Simulation summary

At the r2SCAN meta-GGA level, migration of the Na_Be–V_Be pair in wurtzite BeO (No. 186) (path: the lowest for long-range travel within one plane, charge -3) (remark: the pair may not be bound; a rival form or path lies close; not checked against measurements) shows an energy barrier to migration with the cell volume changed hydrostatically by -1.5% of 1.956 eV, an energy barrier to migration with the cell volume changed hydrostatically by +1.5% of 1.868 eV, a hopping barrier for (001) biaxial strain of -2% of 2.111 eV, a hopping barrier for (001) biaxial strain of +2% of 1.716 eV, a migration energy at -1% strain under uniaxial stress along [100], most favorable orientation of 1.910 eV and a migration energy at +1% strain under uniaxial stress along [100], most favorable orientation of 1.825 eV. According to r2SCAN meta-GGA, Co migration by the interstitial mechanism in BN (F-43m) (path: the lowest for long-range travel, charge +1) (remark: a rival form or path lies close; not checked against measurements) has an energy barrier to migration with the cell volume changed hydrostatically by -1.5% of 1.564 eV, an energy barrier to migration with the cell volume changed hydrostatically by +1.5% of 1.435 eV, a minimum hopping barrier among orientations at ε_biaxial = +2% in the (001) plane of 1.334 eV, a migration energy at -1% strain under uniaxial stress along [110], most favorable orientation of 1.407 eV and a migration energy at +1% strain under uniaxial stress along [110], most favorable orientation of 1.411 eV. According to r2SCAN meta-GGA, S_i migration in sinoite (N2OSi2) (path: the lowest for long-range travel along one line, charge -2) (remark: not checked against measurements) has an energy barrier to migration with the cell volume changed hydrostatically by -1.5% of 0.989 eV, an energy barrier to migration with the cell volume changed hydrostatically by +1.5% of 0.972 eV, a hopping barrier for (001) biaxial strain of +2% of 0.901 eV and a diffusion barrier under uniaxial [100] loading, strain +1% of 0.974 eV. According to RPBE, migration of the Sn_Ni–V_Ni pair in fcc Ni (path: the lowest for long-range travel) (remark: this method missed its lab check) has an energy barrier to migration with the cell volume changed hydrostatically by -1.5% of 1.223 eV, an energy barrier to migration with the cell volume changed hydrostatically by +1.5% of 1.155 eV, a minimum hopping barrier among orientations at ε_biaxial = -2% in the (111) plane of 1.244 eV, a minimum hopping barrier among orientations at ε_biaxial = +2% in the (111) plane of 1.134 eV, a migration energy at -1% strain under uniaxial stress along [100], most favorable orientation of 1.156 eV and a migration energy at +1% strain under uniaxial stress along [100], most favorable orientation of 1.130 eV. According to r2SCAN meta-GGA, He_i migration in CuAu-type As2GaIn (an ordered alloy, path: the lowest for long-range travel within one plane, charge 0) (remark: a rival form or path lies close; not checked against measurements) has an energy barrier to migration with the cell volume changed hydrostatically by -1.5% of 0.495 eV, an energy barrier to migration with the cell volume changed hydrostatically by +1.5% of 0.469 eV, a hopping barrier for (001) biaxial strain of -2% of 0.496 eV, a hopping barrier for (001) biaxial strain of +2% of 0.458 eV, a lowest migration barrier over all orientations with uniaxial stress along tetragonal [100] giving -1% strain of 0.473 eV and a lowest migration barrier over all orientations with uniaxial stress along tetragonal [100] giving +1% strain of 0.464 eV. According to r2SCAN meta-GGA, Cr_i migration in MgO (No. 225) (path: the lowest for long-range travel, charge +1) (remark: the supercell may bias an open shell's anisotropy; not checked against measurements) has an energy barrier to migration with the cell volume changed hydrostatically by -1.5% of 0.443 eV, an energy barrier to migration with the cell volume changed hydrostatically by +1.5% of 0.429 eV, a minimum hopping barrier among orientations at ε_biaxial = -2% in the (001) plane of 0.359 eV, a minimum hopping barrier among orientations at ε_biaxial = +2% in the (001) plane of 0.262 eV, a migration energy at -1% strain under uniaxial stress along [110], most favorable orientation of 0.407 eV and a migration energy at +1% strain under uniaxial stress along [110], most favorable orientation of 0.359 eV. According to r2SCAN meta-GGA, migration of the Al_Zn–V_Zn pair in zinc-blende SZn (No. 216) (path: the lowest for long-range travel, charge -1) (remark: not checked against measurements) has an energy barrier to migration with the cell volume changed hydrostatically by -1.5% of 1.473 eV, an energy barrier to migration with the cell volume changed hydrostatically by +1.5% of 1.540 eV, a minimum hopping barrier among orientations at ε_biaxial = -2% in the (001) plane of 1.316 eV, a migration energy at -1% strain under uniaxial stress along [110], most favorable orientation of 1.442 eV and a migration energy at +1% strain under uniaxial stress along [110], most favorable orientation of 1.487 eV. At the DFT (PBEsol) level, migration of the Pd_Nb–V_Nb pair in body-centered cubic Nb (path: the lowest for long-range travel) (remark: this method makes the host too soft in shear; an unconfirmed saddle; this method missed its lab check) shows an energy barrier to migration with the cell volume changed hydrostatically by -1.5% of 1.140 eV, an energy barrier to migration with the cell volume changed hydrostatically by +1.5% of 1.105 eV, a minimum hopping barrier among orientations at ε_biaxial = -2% in the (110) plane of 1.020 eV, a minimum hopping barrier among orientations at ε_biaxial = +2% in the (110) plane of 1.046 eV, a migration energy at -1% strain under uniaxial stress along [100], most favorable orientation of 1.124 eV and a migration energy at +1% strain under uniaxial stress along [100], most favorable orientation of 1.126 eV. According to r2SCAN meta-GGA, S migration by the vacancy mechanism in rhombohedral LaAlO3 (R-3c) (path: the lowest for long-range travel, on O's site, paired with a vacancy of O, charge +2) (remark: rough, as the host's stress is far from linear; a rival form or path lies close; an unconfirmed saddle; not checked against measurements) has an energy barrier to migration with the cell volume changed hydrostatically by -1.5% of 1.291 eV, an energy barrier to migration with the cell volume changed hydrostatically by +1.5% of 1.208 eV, a hopping barrier for (001) biaxial strain of +2% of 1.036 eV and a migration energy at -1% strain under uniaxial stress along [100], most favorable orientation of 1.308 eV. At the r2SCAN meta-GGA level, Zr migration by the interstitial mechanism in rutile SnO2 (P42/mnm) (path: the lowest for long-range travel along one line, charge +4) (remark: a rival form or path lies close; not checked against measurements) shows an energy barrier to migration with the cell volume changed hydrostatically by -1.5% of 1.316 eV, an energy barrier to migration with the cell volume changed hydrostatically by +1.5% of 1.257 eV, a hopping barrier for (001) biaxial strain of -2% of 1.523 eV, a hopping barrier for (001) biaxial strain of +2% of 0.999 eV, a migration energy at -1% strain under uniaxial stress along [100], most favorable orientation of 1.433 eV and a migration energy at +1% strain under uniaxial stress along [100], most favorable orientation of 1.378 eV. According to DFT (PBEsol), migration of the N_C–V_C pair in rock-salt CTa (path: the lowest for long-range travel) (remark: a rival form or path lies close; not checked against measurements) has an energy barrier to migration with the cell volume changed hydrostatically by -1.5% of 3.960 eV, an energy barrier to migration with the cell volume changed hydrostatically by +1.5% of 3.580 eV, a minimum hopping barrier among orientations at ε_biaxial = -2% in the (001) plane of 3.941 eV, a minimum hopping barrier among orientations at ε_biaxial = +2% in the (001) plane of 3.058 eV, a migration energy at -1% strain under uniaxial stress along [100], most favorable orientation of 3.743 eV and a migration energy at +1% strain under uniaxial stress along [100], most favorable orientation of 3.605 eV.